Simulation summary

Pd5Pt6Zn in Immm
functional: r2SCAN
net spin moment: 0.00 μB per atom